Simulation summary

When tetragonal BaSr3Ag8As8 [I4/mmm] is calculated with r²SCAN (remark: doubtful: it includes the strain energy of another functional's geometry), the energy of mixing from BaAg2As2 and SrAg2As2 in the I4/mmm structure is 3.665 meV/atom.